Simulation summary

O-vacancy defect in low-density a-InGaZnO4 (4.75 g cm⁻³), 168-atom supercell, sample 4
functional: HSE06 + transition-state theory with r²SCAN prefactors
remark: a learned potential made the glass; not checked against measurements; corrected for the glass's own relaxation
activation energy of the defect diffusion coefficient, charge +2, 100–400 °C: 1.47 eV
log₁₀(D₀ / cm² s⁻¹) for charge state +2, 100–400 °C: -1.2